LDA predicts that Ge substituting for Ga in D03 Fe3Ga (Fm-3m) (1 in 8) has a N(E) within ~0.4 eV of E_F of 1.083 states/eV per atom, a DOS spin polarization near E_F of -3.88 %, a net spin magnetic moment per cell of 43.41 μ_B and a largest single-site spin moment (m_max) of 2.358 μ_B.
TPSS gives orthorhombic MoTiHf6C6N2 (Imm2, orthorhombic) a N(E) within ~0.4 eV of E_F of 0.300 states/eV per atom.
HSE predicts that Y substituting for La in LaCoIn5 (P4/mmm) (1 in 4) has a N(E) within ~0.4 eV of E_F of 0.337 states/eV per atom.
r2SCAN+rVV10 gives Al substituting for Zn in Ba2CoZnN (P4/mmm) (1 in 6) a N(E) within ~0.4 eV of E_F of 0.601 states/eV per atom.
GGA-PBEsol gives tetragonal Ti2Hf2CN3 (P4/mmm, tetragonal) a N(E) within ~0.4 eV of E_F of 0.357 states/eV per atom.
GGA-PBEsol predicts that Co substituting for Pt (next to 6 Ag and 6 Pt) in Pt7Ag2 (P-31m) (1 in 21) has a N(E) within ~0.4 eV of E_F of 1.135 states/eV per atom, a DOS spin polarization near E_F of -12.23 % and a largest single-site spin moment (m_max) of 2.080 μ_B.
HSE gives a neutral F interstitial in CaCuO2 (P4/mmm) (32-atom cell) a N(E) within ~0.4 eV of E_F of 0.155 states/eV per atom.
r²SCAN predicts that tetragonal AgPd3La2P4 (P-4m2, tetragonal) has a N(E) within ~0.4 eV of E_F of 0.328 states/eV per atom.